DFT results

DFT-PBEsol gives diffusion of the pair of substitutional Mg and a vacancy on Si sites along the (011) twin boundary in MnP-type NiSi (remark: not checked against measurements) a segregation energy relative to the same defect in bulk NiSi (negative = favourable) of -0.42 eV.